First-principles data

With r2SCAN+rVV10, we obtain for PH3(ads) on Si0.5Ge0.5(100)-(2×1)-Cl, with two Cl per dimer, one on each atom (intact molecule, surface coverage 0.82 nm^-2) (remark: not checked against measurements; one random arrangement of the alloy) an adsorption energy (negative if bound) of -0.15 eV.
With transition-state theory on rev-vdW-DF2//r2SCAN+rVV10, we obtain for the reaction MoOCl4 → MoOCl3* + Cl* at a full inhibitor layer of trimethoxy(propyl)silane (bound by Si(nPr)(OMe)3 → SiC5H13O2* + CH2O* + ½ H2; 2.0 per nm²), less one molecule per cell, on clean W(110) (supercell area 1.48 nm², p_gas = 10 Pa) (remark: not checked against measurements; an unconfirmed saddle; other bonds change too; the product can fall back, so it assumes a further step that takes 1 s; the reference layer relaxed to a lower form; with estimated vibrations) a log10 of the net rate per site in s⁻¹, ignoring competing reactions (250 °C) of 3.9, a log10 of the net rate per site in s⁻¹, ignoring competing reactions (400 °C) of 3.3 and a log10 of the net rate per site in s⁻¹, ignoring competing reactions (550 °C) of 2.7.
Calculations on interstitial N2 in a-InGaZnO with In:Ga:Zn = 4:2:3 (void-adjacent site where it sits as molecular N2 in charge state 0, neither N bonded to a metal, EF at the CBM, relative to N2 gas) with HSE06 (relaxed in HSE06) (remark: a learned potential made the glass; not checked against measurements; without dispersion; one site in one model) yield a formation energy (charge 0) of 1.27 eV.
With r2SCAN, we obtain for the F dopant at the O site of amorphous Ga-Zn-O with cation ratio Ga:Zn = 1:2 (charge -1, as a fluoride ion, with two electrons trapped near it, with F bonded to Ga at 2.04 Å, Zn at 2.06 Å, Zn at 2.15 Å) (remark: a learned potential made the glass) a highest harmonic wavenumber of the defect's atoms, with the host held of 386 cm-1 and a Bader charge of that F of -0.80 e.
Calculations on a pair of neutral Ni and Hf atoms in vacuum (lowest state found, φ defined by V(r) = (Z_1Z_2e²/4πε_0r)φ(r)) with scalar-relativistic r2SCAN (remark: not checked against measurements; lacks spin-orbit coupling, which matters here) yield a screening function (1.6 Å apart) of 0.000132, a screening function (1.8 Å apart) of -9.64e-05 and a screening function (2 Å apart) of -0.000193.
Calculations on the N_O defect in melt-quenched amorphous InGaZnO4 (quench rate: 270 K/ps) (O site, originally CN = 4 with r(O–Zn) = 1.87, 1.98 Å and r(O–In) = 2.08, 2.22 Å, EC − EF = 0, w.r.t. ½N2 and ½O2) with HISS (remark: a learned potential made the glass; not checked against measurements, and a related check on crystals missed; a single hole may be bound too weakly; one site in one model) yield a formation energy (charge 0) of 5.03 eV.
Calculations on an O atom (bonded to 4 In at 2.15 to 2.38 Å) in amorphous In-Ga-Zn-O (In:Ga:Zn = 10:1:1) (defect-free, melt-quenched sample 2) with r2SCAN with semicore states (remark: such values missed their lab check; a learned potential made the glass) yield a quadrupole coupling C_Q of ¹⁷O of 2.77 MHz.
With HSE06 ΔSCF on r2SCAN geometries, we obtain for an In atom (with a share of the trapped electrons; neighbours O at 2.08, 2.16 and 2.20 Å; nearest metal Zn at 2.57 Å; 4.0 Å from the defect) at interstitial H (charge -1; as a hydroxyl; nearest metals Zn at 2.2 Å, Zn at 2.3 Å, Zn at 2.4 Å, Zn at 2.6 Å and In at 2.8 Å) in a-In-Zn-O (cation ratio In:Zn = 1:3) (remark: not checked against measurements; a learned potential made the glass; it may ionize in a larger cell; metals trap two of the electrons, and in HSE06 such forms are almost never as stable as charge +1; without the cell's charged background, about 0.2 eV higher per unit of positive charge) a core-level In 3d binding-energy shift (relative to its element's mean in the defect-free film) of -0.53 eV.
Calculations on wurtzite AlN with 16.7% Zn and 16.7% Hf on the cation sublattice (film orientation (0001), +2% biaxial strain, single quasi-random Al32Zn8Hf8N48 supercell, mono-domain) with r2SCAN+rVV10 (remark: not checked against measurements) yield a piezoelectric constant e33 of 2.72 C/m², a piezoelectric constant e31 of -0.55 C/m², a piezoelectric constant e15 of -0.17 C/m² and a piezoelectric constant e31,f of a clamped film of -2.04 C/m².
Calculations on the gas-phase dissociative ionization e⁻ + AlMeEt → AlMe⁺ + C2H5 + 2 e⁻ with B2GP-PLYP-D3(BJ)//ωB97X-D3(BJ) (remark: not checked against measurements) yield a thermochemical threshold energy at 0 K of 9.30 eV.
Calculations on the surface reaction MoCl5_ads → MoCl4_ads + Cl_ads on Mo(110) with 5.3 × 10¹⁴ cm⁻² of preadsorbed NH (periodic surface cell of 1.12 square nanometres) with harmonic transition-state theory on r2SCAN+rVV10//rev-vdW-DF2 (remark: the same calculation in rev-vdW-DF2 missed its lab check on clean surfaces' barriers; the layer rearranges into a higher form than its reference, and a lower one may exist; may be too fast, as any rise to the separated fragments isn't counted; further bonds break past the saddle) yield a log10 of the reaction probability per collision from the gas (300 °C, if the layer doesn't block it) of 0.0.
With RPBE at r2SCAN's lattice, we obtain for a Fe dopant on a Ga site adjacent to the H interstitial (Fe_Ga–H_i) in monoclinic gallium oxide (charge +1, at a 6-fold site of Ga, Cs symmetry, local vibrational mode: the 3rd highest of 3, a bend or wag of H across its bond to O) a harmonic wavenumber of 1300 cm-1.